First-principles data

Task: estimate the DFT-LDA result for the (110) facet of Co1 Fe1 Nb1 Si1 (#216) (4.1 Å film) (remark: doubtful: it includes the strain energy of another functional's geometry).
Answer: surface formation energy 2.38 J/m²

Q: What does GGA-PBE give for the (112̄0) facet of Hf1 N2 Zr1 (#187) (4.8 Å film)?
A: The surface formation energy is 2.44 J/m².

Task: estimate the GGA-PBEsol result for the (110) facet of N1 V2 (#141) (4.2 Å film).
Answer: surface formation energy 3.13 J/m²

Q: What does rSCAN give for the (010) surface of CsGeBr2Cl (Cm) (12.0 Å film) (remark: doubtful: it includes the strain energy of another functional's geometry)?
A: The surface formation energy is 0.09 J/m².

Task: estimate the SevenNet-l3i5 (machine-learned potential) result for the (100) surface of KLaTi2O6 (I-42m) (8.3 Å film).
Answer: surface formation energy 0.80 J/m²

Q: What does PET-OMat-S (machine-learned potential) give for the (112̄0) facet of Co1 Zn1 (#187) (5.1 Å film)?
A: The surface formation energy is 1.41 J/m².

Task: estimate the GGA-PBEsol result for the (0001) surface of hcp Ni (P63/mmc) (12.3 Å film) (remark: doubtful: it includes the strain energy of another functional's geometry).
Answer: surface formation energy 2.22 J/m²
Experimentally, Ni (Fm-3m) has a mean surface energy of 1.82 J/m².

Q: What does r²SCAN give for the (010) surface of Cd2Zn2Se3Te (Cm) (6.3 Å film) (remark: doubtful: it includes the strain energy of another functional's geometry)?
A: The surface formation energy is 0.29 J/m².

Q: What does GGA-PBE give for the (111) facet of Co1 Cu2 (#225) (6.4 Å film) (remark: doubtful: the cells may differ in a second way, such as a distortion that only some of them made, so their differences needn't come from the stated change)?
A: The surface formation energy is 0.78 J/m².

Task: estimate the PET-OMat-S (machine-learned potential) result for the (100) surface of In5P3As2 (Imm2) (8.6 Å film).
Answer: surface formation energy 0.51 J/m²

Q: What does BLYP give for the (101) facet of C16 Zr₂Fe (4.2 Å film) (remark: doubtful: it includes the strain energy of another functional's geometry)?
A: The surface formation energy is 1.38 J/m².

Q: What does DFT-LDA give for the (110) surface of orthorhombic tridymite (SiO2) (C2221) (8.7 Å film) (remark: doubtful: it includes the strain energy of another functional's geometry)?
A: The surface formation energy is 1.03 J/m².
In experiments on SiO2 (amorphous), the mean surface energy is 0.259 J/m² (296 K, surface enthalpy, dried precipitated silica gel, heat of solution calorimetry).

Q: What does PW91 give for the (111) facet of L12 PdCu₃ (#221) (6.4 Å film) (remark: doubtful: it includes the strain energy of another functional's geometry)?
A: The surface formation energy is 1.31 J/m².

Q: What does DFT-LDA give for the (110) facet of Fe1 Ni1 (#129) (5.3 Å film) (remark: doubtful: it includes the strain energy of another functional's geometry)?
A: The surface formation energy is 3.21 J/m².

Q: What does PET-OMat-S (machine-learned potential) give for the (112̄0) facet of Br1 K1 O3 (#160) (17.8 Å film)?
A: The surface formation energy is 0.10 J/m².

Task: estimate the r²SCAN result for the (001) surface of epsilon-FeSi (P213) (8.8 Å film) (remark: doubtful).
Answer: surface formation energy 2.70 J/m²